Simulation summary

## Mo6PtAl (Pm-3)
DFT (PBEsol) results
lattice parameter along the a axis: 4.942 Å
density: 10.98 g cm⁻³
average nearest-neighbour interatomic distance: 2.510 Å

## LaIr3Si2 (#191)
DFT (PBEsol) results
volume: 16.6 Å³/atom

## AuIn4 (#68), applied [001]–[010] shear of +4.5%
r2SCAN meta-GGA results
average DOS within approximately ±0.2 eV of the Fermi level: 0.377 states/eV per atom
strain energy: 0.931 meV/atom
shearing stress: 0.415 GPa

## ZnSiO3 (C2/m), +3% uniaxial strain along [010], other dimensions held
DFT-LDA results
computed minimum direct band gap: 2.562 eV

## cubic BaSnO3 (#221), +0.75% axial strain in the [110] direction
rigid-ion Morse (force field) results
strain energy: 0.569 meV/atom
uniaxial stress (+ tensile, − compressive): 1.726 GPa

## ErRe2Fe10 (Immm)
DFT (PBE) results
formation energy: -0.05 eV atom⁻¹

## ordered Sc0.8Al0.2N (#12), (010)-plane biaxial strain: +3%
DFT (PBE) results
mean in-plane stress (negative in compression): 12.53 GPa

## AlB5N6 (#189), (0001)-plane biaxial strain: +3%
PBE+D3(BJ) results
computed E_gap: 3.06 eV